We ran transition-state theory on PBEsol on an iridium adatom on aluminum (111) (remark: the same calculation in r2SCAN+rVV10 missed its lab check on barriers; the adatom is metastable, as it's lower once it enters or rearranges the surface; the prefactor is assumed, and may be tenfold off) and found that its exchange rate per path with a surface atom at 25 °C is 3.8e+09 s⁻¹, its exchange rate per path with a surface atom at 100 °C is 2.1e+10 s⁻¹, its exchange rate per path with a surface atom at 250 °C is 1.6e+11 s⁻¹ and its exchange rate per path with a surface atom at 400 °C is 5.3e+11 s⁻¹.